{"formula": "transition state in the aqueous cleavage of the Si-Si bond of SiH(OH)2-SiH3 (a cluster model of silicon) by acid hydrolysis with H3O⁺", "case": "3 further explicit waters, etchant at 1 mol/L, direct path with no adduct; at this point: Si-O forms, Si-Si breaks and 3 H transfers", "xc": "B3LYP-D4/C-PCM", "Si–Si distance to the leaving group [Å]": 3.213, "absolute value of the imaginary frequency [cm⁻¹]": 131, "d(Si–O) of the forming bond [Å]": 1.691, "angle between the forming bond and the leaving-group bond [°]": 180}